Within r2SCAN+U, MnO2 in I4/m is found to have an energy of formation of -1.8 eV/atom. As measured, MnO2 (pyrolusite, P42/mnm) has a formation enthalpy of -520.3 kJ/mol, or -1.798 eV/atom (298 K).
orthorhombic Ga5Rh2Co2Li2 in Cmcm, no. 63 was studied in r²SCAN, where its bulk modulus equals 134 GPa.
hexagonal Mn5Mo3Hf4 in P-6m2, no. 187 was studied in r²SCAN, where its net moment equals 0.0 μB/atom.
Within r²SCAN, tetragonal Co5Fe3 in P4/mmm, no. 123 is found to have a density of 8.49 g/cm³, an energy above competing phases of 17 meV/atom, a cohesive energy of 4.85 eV/atom and a states at Fermi level of 0.76 per eV per atom.
orthorhombic SnBiBaF7 in P212121, no. 19 was studied in r2SCAN+rVV10, where its energy of formation equals -3.1 eV/atom.
triclinic InCu5Te4 in P1, no. 1 was studied in r2SCAN+rVV10, where its energy of formation equals -0.1 eV/atom.
Within r2SCAN+rVV10, monoclinic Ta2BiS7 in P21/m, no. 11 is found to have an energy of formation of -0.8 eV/atom.
Within r2SCAN+U, rhombohedral MoFeY2O6 in R3, no. 146 is found to have a shear modulus of 65 GPa and a Young's modulus of 173 GPa.